We ran LAK + a wind-force scattering model on the migration of a substitutional Ru impurity atom into a neighboring V_Mo in Mo (#229) (2.73 Å hop along (0.5, 0.5, 0.5) in fractional coordinates) (remark: the same calculation in r2SCAN missed its lab check; its sign is often wrong in transition metals) and found that its K (= Z*w·ρ, j ∥ jump direction, negative along the electron flow) is -148 uOhm cm.
We ran LAK + a wind-force scattering model on the migration of a substitutional Sn impurity atom into a neighboring V_Ru in Ru (#194) (2.7 Å hop along (1, 1, 0) in fractional coordinates) (remark: the same calculation in r2SCAN missed its lab check; its sign is often wrong in transition metals) and found that its K (= Z*w·ρ, j ∥ jump direction, negative along the electron flow) is 84 uOhm cm.